Computed values

CH3CHO on Al/Ru-terminated RuAl(110)
functional: rev-vdW-DF2
minimum bond length from adsorbed-species carbon to surface ruthenium: 2.17 Å
minimum bond length from adsorbed-species hydrogen to surface ruthenium: 1.75 Å
minimum bond length from adsorbed-species oxygen to surface aluminum: 1.90 Å
minimum bond length from adsorbed-species oxygen to surface ruthenium: 2.25 Å
maximum C-H bond length within the adsorbate: 1.28 Å
d(C–C) in the adsorbate: 1.51 Å

VCl4 + Si2H6 → V(SiH3)Cl3 + SiH3Cl (silylation, gas phase)
functional: ωB97X-D3(BJ)
distance between the newly bonded V and Si atoms in the first product: 2.44 Å
Mayer bond order (MBO) of the newly formed V–Si bond in the first product: 0.93
Hirshfeld charge q(V) in the first product: 0.27 e
length of the newly formed Si–Cl bond in the second product: 2.05 Å
BO_Mayer(Si–Cl) of the new bond in product 2: 1.13
Si Hirshfeld charge (product 2): 0.34 e

a-GeS2, reaction Ge-S + HCl → Ge-Cl + H-S of one molecule with one Ge-S bond, scission of a representative 2.22 Å bond, with 4 S around the attacked germanium and 2 Ge subtending 106° at the leaving sulfur
functional: r²SCAN+rVV10
remark: a learned potential made the glass
ZPE correction to the energy of the unreacted molecule next to the bond (relative to the free gas and bare glass): 0.04 eV
zero-point energy (ZPE) contribution to the transition state energy, referenced to the isolated molecule and the empty glass: -0.01 eV
ZPE(products) − ZPE(free reactant molecule) − ZPE(empty glass): 0.07 eV

short-circuited CoSi2(001)/Hf0.5Zr0.5O2(001)/CoSi2(001) capacitor with a ferroelectric Pca2_1 film and Si-terminated electrodes, 8 cation planes thick, ordered alloy, fluorite-type CoSi2 strained to fit the film, abrupt single-domain model, polarization counted from cubic fluorite, with 1/2 H added for each outermost cation at its top interface, polarized away from the top interface
functional: TASK on r²SCAN+rVV10 geometries
remark: not checked against measurements; the electrode is strained by up to 5.1%
through-thickness electric field in the film (positive along P, negative against it): 0.8 MV/cm

the reaction HCOOH* → HCOO* + H* on Ru(0001) precovered with 1.3 hfac per nm², 1.59 nm² cell, hfac: hexafluoroacetylacetonate
functional: harmonic transition-state theory on RPBE//rev-vdW-DF2
remark: any barrier to entering the layer is left out
log10 of the reactive sticking probability at 300 °C, assuming no blocking by the layer: -4.8

Au_4/SiO2(101) (α-cristobalite, 2.4 OSiMe3 nm⁻², 2.4 OH nm⁻²), minimum-energy configuration found, non-reacted with the surface
functional: rev-vdW-DF2
remark: the same calculation in r2SCAN+rVV10 missed its lab check; may include a change of the surface itself; an atom lies within the surface; the flat form isn't level
cluster binding energy per atom vs. separated adatoms on the surface (positive = bound): 1.50 eV
single-atom removal energy, referenced to an isolated adatom on the surface: 2.47 eV
energy per atom relative to the bulk metal: 1.42 eV
per-atom atomization energy of the supported cluster, to free atoms and the bare surface: 1.95 eV
reaction energy for dissociation into adsorbed fragments of 2 and 2 atoms: 0.50 eV

amorphous InGaZnO_x (In/Ga/Zn molar ratio 2/3/1), O atom (bonded to 2 In and 2 Zn; 3.95 Å from the defect) at an O vacancy (charge 0; the missing O was bonded to 1 In, 2 Ga and 1 Zn; nearest metals In at 1.6 Å, Ga at 1.7 Å, Ga at 2.3 Å, Zn at 2.8 Å and Ga at 3.4 Å)
functional: HSE06 on r²SCAN geometries
remark: such values missed their lab check; a learned potential made the glass
nuclear quadrupole coupling constant C_Q of ¹⁷O: 1.39 MHz

β-phase Si3N4 (10-10) surface with areal densities of 4.5 NH2/nm² and 4.5 NH/nm², band of the rock of NH2 bonded to Si (2 modes per cell) at the reacting site before the step N-H* + SiMe3(NMe2) → N-SiMe3* + HNMe2, simulation cell of 1.3 nm²
functional: rev-vdW-DF2
remark: not checked against measurements
absolute IR intensity A per cell (E-field perpendicular to the surface): 0.2 km/mol

cubic boron nitride, C–C complex (C(N)–C(B)), charge +1, spin 1/2, about Cs symmetry, nucleus: C with 1 C at 1.50 Å and 3 N at 1.51 to 1.52 Å, part of the defect, 1.5 Å from the atom with the most spin
functional: hybrid DFT (HSE06)
isotropic HFCC for ¹³C: -16.6 MHz
axial component b of the carbon-13 hyperfine tensor (A∥ = a + 2b): 0.74 MHz
∫(ρ↑ − ρ↓) dV over the atom's Voronoi cell: -0.005 electrons
spin-up minus spin-down s occupation in the atom's PAW sphere: -0.003 electrons
local p-channel spin population (PAW-sphere projection): -0.010 electrons

tetragonal strontium titanate in I4/mcm, Ag substituting for Ti (Ag(Ti)), charge 0, spin 1/2, about C1 symmetry, nucleus: Sr with 12 O at 2.57 to 2.95 Å, 3.39 Å from the atom with the most spin, mean of 2 alike
functional: r²SCAN on HSE06 geometries
remark: this charge is never the stable one; some of the distortion may be the host's own; the isotropic part lacks core polarization
isotropic HFC of ⁸⁷Sr: 1.35 MHz
dipolar hyperfine coupling constant T of ⁸⁷Sr (A∥ = a_iso + 2T): -0.02 MHz

monoclinic zirconia in P21/c, Ag substituting for Zr (Ag(Zr)), total spin moment of 0 μB in the -1 charge state and 1 μB in the -2 charge state
functional: DD-r²SCAN
remark: such barriers missed their lab check, and real ones can be far lower
classical activation energy for electron capture at charge -1, from the CC diagram: 1.39 eV
Marcus-theory energy barrier to electron capture, initial charge -1: 1.26 eV

bare α-Al2O3 (0001) substrate, Si atom (bonded to 2 H, and to O and Al of the surface) of intact adsorbed SiH2, surface concentration Γ = 0.73 nm⁻²
functional: r²SCAN+rVV10
remark: at best metastable, as a reacted form is lower
Si-H bond distance: 1.49 Å
distance from adsorbate Si to the bonded surface O atom: 1.81 Å
distance from adsorbate Si to the bonded surface Al atom: 2.32 Å
vertical distance above the highest heavy atom of the adsorbate-free surface: 1.8 Å

silicon, Ni–As complex (Ni(i)–As(Si)), total spin moment of 0 μB in the +1 charge state and 1 μB in the 0 charge state
functional: DFT (r2SCAN)
remark: the pair isn't bound at some charges; depends on the cell's size; such values missed their lab check
PL FWHM (0 K, hole capture, initial charge 0): 0.03 eV

a-Ga-Zn-O (cation ratio Ga:Zn = 1:5), O atom (of a hydroxyl; neighbours Ga at 1.90 Å (which has 4 O), Zn at 2.08 Å (4 O), Zn at 2.26 Å (5 O); H at 1.012 Å; 1.01 Å from the defect) at interstitial H (charge +1; as a hydroxyl; nearest metals Ga at 2.4 Å, Zn at 2.4 Å, Zn at 2.5 Å, Ga at 2.6 Å and Zn at 2.7 Å)
functional: LAK on r²SCAN geometries
remark: such values missed their lab check; a learned potential made the glass; the sign means little, as η is near 1
nuclear quadrupole coupling constant C_Q of ¹⁷O: 4.27 MHz
EFG tensor asymmetry: 0.99

a-In-Zn-O (cation ratio In:Zn = 1:2), O atom (of a hydroxyl; neighbours Zn at 2.04 Å (which has 4 O), In at 2.16 Å (6 O), Zn at 2.20 Å (5 O); H at 0.974 Å; 0.97 Å from the defect) at interstitial H (charge +1; as a hydroxyl; nearest metals Zn at 2.4 Å, Zn at 2.5 Å, Zn at 2.5 Å, In at 2.6 Å and Zn at 2.6 Å)
functional: DFT (r2SCAN)
remark: such values missed their lab check; a learned potential made the glass
nuclear quadrupole coupling constant C_Q of ¹⁷O: -5.59 MHz
EFG tensor asymmetry: 0.31

transgranular (lattice) diffusion of Al in fcc Ir
functional: DFT (r2SCAN)
remark: this method missed its lab check
relative energy of substitutional Al, referenced to the most stable Al state there: 0.00 eV
relative stability of the Al_Ir–V_Ir pair (energy above the most stable Al state there): 1.61 eV

silver in Fm-3m, vacancy-mediated Si diffusion, substitutional on the Ag site, paired with V_Ag
functional: PBEsol on r²SCAN geometries
remark: the same calculation in r2SCAN missed its lab check on differences between solutes
activation energy for diffusion including vacancy formation, thermal equilibrium vacancies: 1.46 eV
diffusion activation energy at constant vacancy concentration: 0.47 eV

divanadium nitride in P-31m, Ga substituting for vanadium (Ga(V)), rich limits from the elemental reference phases or the onset of spontaneous vacancy formation, neglecting secondary compound phases
functional: PBEsol on r²SCAN geometries
remark: not checked against measurements
heat of solution of bulk gallium at the V-rich limit: 2.68 eV
heat of solution of bulk gallium at the N-rich limit: 0.99 eV

amorphous Ga-Zn oxide (Ga:Zn = 1:2), O atom (of a hydroxyl; neighbours Ga at 1.99 Å (which has 3 O), Zn at 2.01 Å (4 O), Zn at 2.08 Å (4 O); H at 1.033 Å; 1.03 Å from the defect) at interstitial H (charge -1; as a hydroxyl; nearest metals Ga at 2.4 Å, Zn at 2.5 Å, Zn at 2.5 Å, Zn at 2.7 Å and Zn at 2.7 Å)
functional: LAK ΔSCF on r²SCAN geometries
remark: a learned potential made the glass; metals trap two of the electrons, and in HSE06 such forms are almost never as stable as charge +1; includes a lasting rearrangement of the glass; without the cell's charged background, about 0.2 eV higher per unit of positive charge
core-electron binding energy shift ΔCEBE of O 1s from the O mean in the defect-free film: 1.07 eV

niobium nitride in P-6m2, K dissolved, rich limits from the elemental reference phases or the onset of spontaneous vacancy formation, neglecting secondary compound phases
functional: RPBE on r²SCAN geometries
remark: the same calculation in r2SCAN missed its lab check; a structure wasn't relaxed in its final electronic state; this route is in doubt
equilibrium activation energy Q for diffusion via Nb vacancies in the Nb-rich limit, measured from its lowest-energy site: 5.19 eV
N-rich equilibrium activation enthalpy of diffusion via V_Nb, with its most stable site as the zero of energy: 3.28 eV

borosilicate glass (Si30B8O72 model, Si:B = 15:4), reaction Si-O + HCl → Si-Cl + H-O of one molecule with one Si-O bond, product state for one 1.62 Å Si–O bond chosen for a low-energy transition state, attacked Si bonded to 4 O, leaving O bonded to 2 Si with a bond angle of 127°
functional: r²SCAN+rVV10
remark: the glass is a bond-switching model
atoms-in-molecules (AIM) charge on the Si undergoing attack: 3.19 e
AIM charge on the departing oxygen atom: -1.47 e
AIM charge on the chlorine atom from the reactant molecule: -0.75 e
Bader charge on the transferred H atom: 0.67 e

NiSi in Pnma, Pt-N pair (Pt on Ni's site and N off-centre on a vacant Ni site), MnP type structure, 96-site supercell, 3.44 Å apart, on lattice sites 2.65 Å apart, sharing no host neighbours, N beside 3 Si and 1 Ni
functional: PBEsol on rescaled r²SCAN geometries
remark: not checked against measurements; may include binding to the vacancy beside N
binding energy Eb (positive values indicate an attractive interaction): 0.324 eV

zirconium trialuminide in I4/mmm, free-standing (101) nanofilm (thickness 0.44 nm), D023, 9 atomic planes, Al on top and bottom, termination cut 0.49 Å over the next Al layer
functional: DFT (r2SCAN)
remark: this method missed its lab check on elements' work functions; the relaxation wasn't fully converged; magnetic here, unlike the bulk, perhaps spuriously
work function: 4.38 eV

CH3CH2CH2N(CH3)CH3_ads → CH3CHCH2N(CH3)CH3_ads + H_ads on aluminum-terminated Ni2Al3(10-11)
functional: harmonic transition-state theory on r²SCAN+rVV10//rev-vdW-DF2
remark: the same calculation in rev-vdW-DF2 missed its lab check on barriers
log10 kf(200 °C) in s⁻¹: 2.9
log10 kf(300 °C) in s⁻¹: 4.5
log10 kf(400 °C) in s⁻¹: 5.6
log10 of the site-normalized backward rate constant in s⁻¹ at unit coverages, 300 °C: -2.0
log10 of the reactive sticking probability at 300 °C: -3.1